First-principles data

Calculations on In4Al3P4As3 in R3m (at 0.5 GPa) with r2SCAN meta-GGA yield a directionally averaged hole effective mass (harmonic mean) of 0.280 m_e.